First-principles data

WVO4 (space group Cmmm) / DFT-PBE / net magnetic moment μ 0.36 Bohr magnetons per atom
cubic Gd₆Rh₇Ga₈Sn₈ (space group Fm-3m) / PBE+U / net magnetic moment μ 1.51 Bohr magnetons per atom